The band of the S-H stretch of weakly hydrogen-bonded SH bonded to three Zn (one mode per cell) at the reacting site before the step S-H* + HfCl4 → S-HfCl3* + HCl on mixed adlayer of H<sub>2</sub>S, SH and H on sphalerite-structure ZnS(110), formed by adsorbing one molecule per top-layer Zn and dissociating a third of the molecules (cell area 1.2 nm²) was studied in PBEsol, where its harmonic vibrational wavenumber ν̃ equals 2395 1/cm.
Within r²SCAN, Nb at the Ru(0001)/Si-terminated 3C-SiC(111) coincidence interface (solute on the most compressed Ru site, one per 0.76 nm², 4:3 cell match, 30° rotation, SiC strain 1.4% and 1.4%) (remark: not checked against measurements; an idealized interface, with no sites tried inside the SiC) is found to have an E<sub>seg</sub> vs. substitutional solute in bulk Ru (E<sub>seg</sub> < 0: segregation favored) of -0.01 eV.
Interstitial Rh in alpha-Al2O3 [R-3c] (charge +2, spin 1/2, about Ci symmetry, nucleus: Al with 6 O at 1.82 to 1.99 Å, 3.73 Å from the atom with the most spin, mean of 2 alike) was studied in HSE06 (remark: the isotropic part lacks core polarization), where its principal ²⁷Al hyperfine coupling of smallest magnitude equals 5.69 MHz, its ²⁷Al principal hyperfine constant A<sub>ii</sub> (middle in magnitude) equals 5.98 MHz and its ²⁷Al principal hyperfine constant A<sub>ii</sub> (largest in magnitude) equals 9.17 MHz.
anatase TiO<sub>2</sub> (I41/amd) with Cl at 1.56% of the O positions and a dopant density of 9.1 × 10²⁰ /cm³ (neutral dopants in periodic images, cell of undoped host at r2SCAN, C<sub>s</sub>, no SOC) was studied in LAK on r2SCAN geometries (remark: the same calculation in HSE06 missed its lab check; another form is close in energy, and other methods may prefer it), where its Fermi level position with respect to the valence band edge (E<sub>F</sub> − E<sub>v</sub>) equals 3.137 eV, its m*<sub>opt</sub> (electrons) equals 0.969 m_e and its Drude plasma frequency equals 1.14 eV.
Within r2SCAN+rVV10, the band of the torsion of CH3 bonded to C (mixed with the skeletal bend at N bonded to two C and Si; one mode per cell) at the reacting site before the step O-H* + O-SiH2(NEt2)* → (O)2SiH2* + HNEt2 (earlier: SiH2(NEt2)2 binds at O-H and loses NEt2 as HNEt2) on amorphous InGaZnO<sub>4</sub> surface with 6.9 OH groups per nm² (cell area 1.2 nm²) (remark: such values missed their lab check in r2SCAN+rVV10; one small patch, and a learned potential made the glass) is found to have a harmonic vibrational wavenumber ν̃ of 344 1/cm and a harmonic wavenumber with deuterium substituted for hydrogen of 286 1/cm.
Within r2SCAN + one-dimensional multiphonon theory with HSE06 coupling, S on C's site next to a vacancy of C in C [Fd-3m] (net spin 1 μB at charge -1 and 0 μB at charge -2) (remark: other routes probably dominate; such values missed their lab check badly, and real capture can be far faster) is found to have a direct multiphonon electron capture cross-section at room temperature, charge state -1 of 3.5e-19 cm².
Within PBEsol ΔSCF on r2SCAN+rVV10 geometries, a surface O atom (bonded to 2 Hf, and to Zr of the adsorbate; 0.5 Å below the adsorbate-free surface's top heavy atom; one of 2 alike) beside the adsorbed product of the step O-H* + ZrCp(NMe2)3 → O-Zr(C5H5)(NMe2)2* + HNMe2 on hydroxylated monoclinic HfO2(001), with 7.6 bridging OH per nm² (coverage 0.95 per nm²) (remark: its lab check passed, but had no case like this; the product may have lower forms) is found to have an O 1s core ionization energy (relative to the vacuum level of the surface with no adsorbate, calibrated using one experimental peak) of 535.02 eV and a ΔBE(O 1s) vs. the substrate peak of -0.39 eV.
Within HSE06 on r2SCAN+rVV10 geometries, polar orthorhombic (Pca21) ZrO2 with Y on 6.25% of the cation sites and W on 3.12% of the cation sites (stress-free, one quasi-random Zr29Y2WO64 cell, uniform polarization reversal with the polar and spacer layers swapping roles) (remark: not checked against measurements) is found to have a ferroelectric switching energy barrier of 29.6 meV per formula unit.
Within HSE06//r2SCAN+rVV10, a lone As ad-atom directly on GaAs(110), with no layer in between (remark: the same calculation in r2SCAN+rVV10 missed its lab check on barriers; a lower route may have been missed) is found to have a lowest hopping diffusion barrier of 1.129 eV and an activation energy for adatom hopping in the second easiest direction of 1.155 eV.
Within DD-RSH-CAM, tungsten replacing gallium in luzonite Ga<sub>3</sub>AlAs<sub>4</sub> [P-43m, No. 215] (ordered phase of the alloy) is found to have an E<sub>ZPL</sub> (hole capture, initial charge 0) of 1.06 eV, an E<sub>rel</sub> (h⁺ capture at q = 0) of 0.09 eV, a photoluminescence peak energy for radiative recombination of a valence-band hole with the defect in charge state 0 of 0.97 eV and a photoluminescence linewidth at room temperature for recombination of a valence-band hole with the defect in charge state 0 of 0.16 eV.
Within ωB97M-V//ωB97X-D3(BJ), gaseous MnCp(N2) (name: (cyclopentadienyl)(dinitrogen)manganese) (remark: not checked against measurements; a ground state's spin is unsure) is found to have an electron affinity (adiabatic, anion in loosely held pieces) of 0.99 eV.
the gas-phase proton-transfer reaction WO<sub>2</sub>Cl<sub>2</sub> + CH<sub>3</sub>SH → WO<sub>2</sub>(CH<sub>3</sub>S)Cl + HCl was studied in PW6B95-D3(BJ)//ωB97X-D3(BJ) (remark: the same calculation in ωB97M-V missed its lab check on transition metals' reaction enthalpies), where its 298 K reaction enthalpy equals 20.2 kJ/mol.